r2SCAN run on ordered PbS0.8Se0.2 (I4/m), (001) facet, 11.9 Å thick film finished: mean NN distance = 2.724 Å, height difference between the highest and lowest nuclei in the film = 9.188 Å, shortest nearest-neighbor distance = 2.692 Å
PBEsol run on CoNi4Si10 (I4/m), (101) surface, 9.1 Å film finished: surface formation energy = 1.75 J/m²